Task: estimate the HSE06 with spin-orbit coupling result for Mg2ZnP2 [I-42d, #122].
Answer: excess of the least direct gap over the band gap by HSE06 with spin-orbit coupling 0.00 eV and narrowing of HSE06's band gap by spin-orbit coupling 0.00 eV

Task: estimate the PBEsol ΔSCF result for Rb2GdScO4 [P2/c, #13].
Answer: Stokes shift of Ce³⁺ 0.31 eV